Calculated properties

Compound; Space group; System; Functional; Average DOS within approximately ±0.4 eV of the Fermi level [states/eV per atom]; Spin polarization near EF [%]; Total magnetic moment per cell [μB]; Maximum site-projected spin moment [μB]
orthorhombic B4 Co4 Fe1 Ni3; No. 38; Ru dopant on a Co site (next to 4 B, 2 Co and 9 Ni), 1 in every 12 substituted; r2SCAN; 0.647; -48.10; 24.72; 2.719